First-principles data

TiN (Fm-3m), cleavage through a sheet of Fe on Ti sites in the (100) plane, 2.79 Fe per nm² or 1 per 4 primitive cells of the plane, neutral cell, cut between atomic planes 2.12 Å apart, with Ti and N outermost on both sides by r²SCAN (remark: not checked against measurements) => change in the rigid work of separation per Fe atom (from the pure crystal's) -0.23 eV, peak traction (in rigid separation) 30.9 GPa, relative change in the peak traction (from the pure crystal's) -3.6 %